Simulation summary

monoclinic RbMgPuTe$_{3}$ (P2$_{1}$/m); DFT-HSE06; calculated band gap 1.8 eV
rhombohedral FrRb$_{4}$I$_{5}$ (R$\bar{3}$m); DFT-HSE06; calculated band gap 4.8 eV
Ca6Co3FeO12 (C2); r²SCAN+U; calculated band gap 1.5 eV
trigonal CaSnRuO$_{6}$ (P$\bar{3}$1c); DFT-r2SCAN; calculated band gap 0.0 eV
triclinic AuAlBr$_{3}$Cl (P1); DFT-HSE06; calculated band gap 3.5 eV
triclinic AgAl$_{5}$ (P$\bar{1}$); DFT-r2SCAN; calculated band gap 0.0 eV
orthorhombic Cs$_{3}$Ge$_{2}$Br$_{3}$Cl$_{4}$ (Imm2); r²SCAN+rVV10; calculated band gap 1.4 eV
monoclinic LaY$_{5}$P$_{6}$ (C2/m); DFT-r2SCAN; calculated band gap 0.0 eV
SrCa2PN (P4/mmm); DFT-HSE06; calculated band gap 1.2 eV
monoclinic MnFeO$_{4}$ (P2/c); DFT-HSE06; calculated band gap 0.0 eV
C20H10N4O4 (Cmce); r²SCAN+rVV10; calculated band gap 1.4 eV
triclinic C$_{11}$H$_{11}$Br$_{2}$NO$_{5}$ (P$\bar{1}$); DFT-HSE06; calculated band gap 3.0 eV
triclinic CoCrF$_{6}$ (P$\bar{1}$); DFT-HSE06; calculated band gap 2.6 eV
ZrSb4O12 (I4/mmm); DFT-HSE06; calculated band gap 3.0 eV
monoclinic C$_{4}$H$_{2}$Cl$_{2}$N$_{2}$ (P2$_{1}$/c); DFT-HSE06; calculated band gap 4.9 eV
monoclinic CuNBr (P2$_{1}$/c); DFT-HSE06; calculated band gap 3.5 eV